Calculated properties

According to r2SCAN with HSE06 band edges, lithium replacing strontium in SrGaTaO5 (#15) has a 0–0 transition energy for electron capture starting from charge state 0 of 4.01 eV, a relaxation energy E_rel (electron capture, initial charge 0) of 1.45 eV, a mean energy of the phonons coupled to electron capture by a center of charge 0 of 52 meV, a HR factor S, lower limit (e⁻ capture, charge state 0) of 27.9, a classical NMP barrier (e⁻ capture, initial charge state 0) of 1.13 eV and an Eem (radiative e⁻ capture, initial charge 0) of 2.56 eV.
According to r2SCAN+rVV10, a statistically disordered mixed crystal of (Bi0.75Ru0.25)2Te3 (#166) has an alloy formation energy relative to the end members of 35.9 meV atom⁻¹, an Ω (regular solution model) of 0.478 eV per shared site, a net spin magnetic moment per atom of 0.00 Bohr magnetons per atom, a crystal density of 7.81 g/cc and an excess volume over the linear Vegard interpolation between end members of 0.3 %.
According to r2SCAN, the (121) BaMn4O8 surface (#87) (top layer 3 O, then Mn) has a surface formation energy of 0.66 J m⁻².
At the r2SCAN+U+rVV10 level, iron oxychloride (FeOCl) (#59) shows a monolayer thickness excluding van der Waals radii of 5.25 angstrom, a strain ε of the layer when freed from the bulk of 0.0 %, a d_interlayer (bulk) of 7.90 angstrom and a shortest interlayer contact distance d_min of 3.64 angstrom.